At the HISS level, an O vacancy with added H near the interface of SiO2 on the polar faces of GaN (5.8 Å into the amorphous SiO2 from interface 1, the Ga face, (0001), of GaN against SiO2) (remark: one site in one model; not checked against measurements) shows an E_b(H) at constant q = 0 (vs. free H atom, E_b > 0 means bound) of 2.40 eV and a binding energy relative to an isolated H atom with the Fermi level at the conduction band minimum of GaN (positive = bound) of 3.44 eV. At the r²SCAN level, an N vacancy with added H near the interface of Al2O3 on GaN(0001) (6.2 Å into the GaN from interface 2, the N face, (000-1), of GaN against Al2O3) (remark: one site in one model; the passivant doesn't stay bonded at the defect; not checked against measurements) shows an E_b(H) at constant q = +2 (vs. free H atom, E_b > 0 means bound) of 3.36 eV, a H binding energy E_b (free-atom reference, E_F at the GaN VBM, positive = bound) of 3.19 eV and an E_bind(H) (isolated-atom reference, exothermic positive, E_F at midgap of GaN) of 2.01 eV. According to HISS, H-decorated O vacancy near the interface of amorphous HfO2 on amorphous InGaZnO4 (within non-crystalline InGaZnO4, 6.3 Å from interface no. 1) (remark: one site in one model; the passivant doesn't stay bonded at the defect; its depth differs with its charge; not checked against measurements) has an E_b(H) at constant q = +1 (vs. free H atom, E_b > 0 means bound) of 4.12 eV. According to HSE06, C on Ga's site with added H near the interface of Si3N4 on the polar faces of GaN (in the GaN, 0.5 Å away from interface 1 with Si3N4, gallium face (0001)) (remark: one site in one model; not checked against measurements) has a H binding energy E_b (free-atom reference, E_F at the GaN VBM, positive = bound) of 5.03 eV and an E_bind(H) (isolated-atom reference, exothermic positive, E_F at midgap of GaN) of 3.42 eV. According to HISS, a regular Si-Si bond with added H near the interface of SiO2 on Si0.75Ge0.25(001) strained to Si (1.6 Å into the Si0.75Ge0.25 from interface 1) (remark: one site in one model; not checked against measurements) has an E_b(H) at constant q = +1 (vs. free H atom, E_b > 0 means bound) of 2.73 eV, a H binding energy E_b (free-atom reference, E_F at the Si0.75Ge0.25 VBM, positive = bound) of 1.71 eV and an E_bind(H) (isolated-atom reference, exothermic positive, E_F at midgap of Si0.75Ge0.25) of 1.12 eV. At the HSE06+D3(BJ) level, an S-vacancy–H complex near the interface of h-BN on a single MoS2 layer (at a depth of 1.5 Å in single-layer MoS2 from interface 1) (remark: one site in one model; includes a wider rearrangement of the stack; a broken-symmetry spin state; not checked against measurements) shows an E_b(H) at constant q = -1 (vs. free H atom, E_b > 0 means bound) of 2.89 eV and an atomic H binding energy (positive if bound), E_F at the CBM of single-layer MoS2 of 2.89 eV. According to HISS, a normal C–C bond with one extra H close to the SiO2/4H-SiC interface on the polar faces (model 4) (at a depth of 1.1 Å in 4H-SiC, measured from interface 1 between its Si face (0001) and SiO2) (remark: one site in one model; the passivant doesn't stay bonded at the defect; not checked against measurements) has a binding energy relative to an isolated H atom (positive if bound) with the Fermi level at the 4H-SiC valence band maximum of 3.42 eV. According to HSE06, an O vacancy with added H near the interface of amorphous SiO2 on β-Ga2O3(-201) (1.0 Å into the β-Ga2O3 from interface 1) (remark: one site in one model; not checked against measurements) has an E_b(H) at constant q = 0 (vs. free H atom, E_b > 0 means bound) of 1.63 eV.